First-principles data

Formula, Symmetry, Case, Method, Result
SrCaPd2Ga, #5, "m/n superlattice, m = 1, n = 1", HSEsol, computed band gap 0.00 eV
ZrGaSn2, #139, -, PET-OMAD-S (machine-learned potential), energy of formation -0.35 eV per atom
Sc2HfTl, #123, -, DFT (LDA), density of states within about 0.4 eV of the Fermi level 1.058 states/eV per atom
Cd2HfAlPd4, #129, "m/n superlattice, m = 2, n = 2", optB86b-vdW, density of states within about 0.4 eV of the Fermi level 0.471 states/eV per atom